First-principles data

- Cd3Zn5S4Se4 [P3m1]: PET-OMAD-S (machine-learned potential) (remark: without LO-TO splitting) highest optical phonon frequency at Γ 323 1/cm
- V<sub>2</sub>Fe<sub>3</sub>Ni<sub>3</sub> [Pmmm, orthorhombic]: PET-OMat-S (machine-learned potential) (remark: without LO-TO splitting) highest optical phonon frequency at Γ 273 1/cm
- Ba<sub>3</sub>FeNb<sub>2</sub>O<sub>9</sub> [P-3m1, trigonal]: PBEsol (remark: without LO-TO splitting) highest optical phonon frequency at Γ 735 1/cm
- ThCuNO [P4/nmm]: MACE-MPA-0 (machine-learned potential) (remark: without LO-TO splitting) highest optical phonon frequency at Γ 522 1/cm